At the DFT-r2SCAN level, an In atom (bonded to 5 O; 3.51 Å from the defect) at interstitial H (charge -1; as H on metal; nearest metals Zn at 1.6 Å, Zn at 1.7 Å, Ga at 2.7 Å, Zn at 3.1 Å and In at 3.1 Å) in amorphous InGaZnO4 of low density (5.24 g/cm³) (remark: such values missed their lab check, which had only other elements; a learned potential made the glass; usually not the lowest form at this charge) shows an indium-115 quadrupolar coupling C_Q of -296 MHz and a quadrupolar asymmetry of 0.64. According to LAK on r2SCAN geometries, an In atom (bonded to 5 O; 2.66 Å from the defect) at an O vacancy (charge 0; the missing O was bonded to 4 In; nearest metals In at 2.0 Å, In at 2.0 Å, In at 2.4 Å, In at 2.7 Å and In at 4.0 Å) in amorphous In2O3 (remark: such values missed their lab check, which had only other elements; a learned potential made the glass; it may ionize in a larger cell; the sign means little, as η is near 1) has an indium-115 quadrupolar coupling C_Q of -191 MHz.